crystal & space group & system & theory & remark & result \\
\hline
In3GaSe3S & R3m & at 2 GPa & HSE06+D3(BJ) & - & atomic volume 25.0 Å³ per atom \\
Hf2MnRh & P4/mmm & under uniaxial strain of -0.8% in the [110] direction & HSE06 hybrid DFT & - & calculated VBM–CBM gap 0.00 eV \\
MgZrGa2 & P4/mmm & - & HSE06 hybrid DFT & - & average DOS within approximately ±0.2 eV of the Fermi level 0.232 states/eV per atom; avg. Fermi velocity v_F 9.393 10⁵ m/s \\
CdB2O4 & Cccm & +1.6% [100] uniaxial strain, lateral dimensions fixed & DFT (PBEsol) & - & lowest zone-center optical phonon frequency (negative if imaginary) 40.57 cm^-1; mean electronic dielectric constant ε_∞ 3.546; long-wavelength index of refraction (isotropic average) 1.883 \\
Pb3Si5 & R3m & - & HISS+SOC & - & calculated VBM–CBM gap 0.00 eV \\
Sr2SnPbO6 & Cm & - & r2SCAN meta-GGA & - & electron effective mass 0.38 m_0 \\
Nb5In & P4/mmm & (001)-plane biaxial strain: +3.6%, cell clamped out of plane & r2SCAN+D3(BJ)-ATM & - & average DOS within approximately ±0.2 eV of the Fermi level 0.789 states/eV per atom; strain energy 52.77 meV/atom; mean in-plane stress (negative in compression) 11.70 GPa \\
ordered Ga0.5Al0.5N & I-42d & - & HSE06 hybrid DFT & doubtful: it includes the strain energy of another functional's geometry & energy difference ΔE with respect to the P-4m2 phase -2.17 meV/atom \\